First-principles data

Task: estimate the r²SCAN+rVV10 result for the etch step (*Ge)(*GeH)(*Si)SiH + HF(g) + H2O(g) → (*Ge)(*GeH)(*Si)SiF + H2(g) + H2O(g) (HF replacing H, with H2O as the proton's relay) on Si0.5Ge0.5(100)-(2×1) with one H per dimer atom (Si site, starting bonds (Å): H 1.49, Si 2.36, Ge 2.40, Ge 2.45, cell 1.22 nm²) (remark: one random arrangement of the alloy).
Answer: Si-F distance at the transition state (a bond that the reaction forms) 1.76 Å, O-H distance at the transition state (a bond that the reaction forms) 0.99 Å, H-H distance at the transition state (a bond that the reaction forms) 1.12 Å, F-H distance at the transition state (a bond that the reaction breaks) 1.73 Å, O-H distance at the transition state (a bond that the reaction breaks) 1.14 Å and Si-H distance at the transition state (a bond that the reaction breaks) 1.62 Å

Task: estimate the r²SCAN+rVV10 result for the etch step (*NH)2(*O)SiF + HF(g) → (*NH)(*O)SiF2···*NH2 (HF adding across the Si-N back bond; NH in place of two of the site's O neighbours) on hydroxylated α-cristobalite SiO2(101) surface with a single-silanol density of 4.9 OH/nm² (cell area 1.63 nm²).
Answer: Si-F distance at the transition state (a bond that the reaction forms) 2.15 Å, N-H distance at the transition state (a bond that the reaction forms) 1.20 Å, F-H distance at the transition state (a bond that the reaction breaks) 1.24 Å and lower bound on the transition state's imaginary frequency 616 cm-1

Q: What does r²SCAN+rVV10 give for the etch step (*N)2(*NH)SiH + HF(g) + H2O(g) → (*N)2SiHF···*NH2 + H2O(g) (HF adding across the Si-N back bond (to *NH), with H2O as the proton's relay) on β-Si3N4(0001) (NH2: 6.0 nm⁻², NH: 6.0 nm⁻²) (in-plane cell area of 1.50 nm²)?
A: The Si-F distance at the transition state (a bond that the reaction forms) is 3.14 Å, the O-H distance at the transition state (a bond that the reaction forms) is 1.27 Å, the N-H distance at the transition state (a bond that the reaction forms) is 1.17 Å, the F-H distance at the transition state (a bond that the reaction breaks) is 1.09 Å, the O-H distance at the transition state (a bond that the reaction breaks) is 1.42 Å and the lower bound on the transition state's imaginary frequency is 573 cm-1.

Q: What does r²SCAN+rVV10 give for the etch step (*Si)SiHF2 → *SiF + SiHF(g) (SiHF leaving) on H-terminated Si(111) with one H per top-layer Si atom (cell area 1.15 nm²) (remark: the saddle covers only part of the step; the saddle may be that of another motion)?
A: The Si-F distance at the transition state (a bond that the reaction forms) is 1.69 Å, the Si-F distance at the transition state (a bond that the reaction breaks) is 2.07 Å, the Si-Si distance at the transition state (a bond that the reaction breaks) is 3.34 Å and the lower bound on the transition state's imaginary frequency is 35 cm-1.